First-principles data

[r2SCAN+U] tetragonal Rh2WO6 (rhodium tungsten oxide) in P42/mnm, No. 136: calculated least direct gap = 0.34 eV
[HSE06 hybrid DFT] rhombohedral HoOCl in R-3m, No. 166 (remark: 4f levels left out): calculated least direct gap = 6.39 eV
[HSE06 hybrid DFT] KTlBr4 in Pnna: calculated least direct gap = 3.13 eV, density = 3.98 g/cm³, energy above competing phases = -46 meV/atom
[r2SCAN meta-GGA] monoclinic ZnTi2GeS6 in Cm, No. 8: calculated least direct gap = 0.58 eV